Simulation summary

TaWN₂ (P3m1, no. 156), (112̄0) face, 4.5 Å film; GGA-PBEsol; density of states within about 0.2 eV of the Fermi level 0.375 states/eV per atom
Pd2Si (P-62m), (10-10) surface, 16.8 Å film; GGA-PBEsol; mean distance to the nearest neighbour 2.427 Å; distance between the film's outermost nuclei 15.23 Å; shortest distance between two atoms 2.351 Å
Ga₂NP (P3m1, no. 156), phosphorus-site sulfur, 1 in 9; revTPSS; density of states within about 0.4 eV of the Fermi level 0.059 states/eV per atom
Sn₂Ge₂S₅Se₃, 2D sheet; WC (remark: doubtful: it includes the strain energy of another functional's geometry); energy of mixing from Sn4S5Se3 and Ge4S5Se3 as such sheets 18.52 meV/atom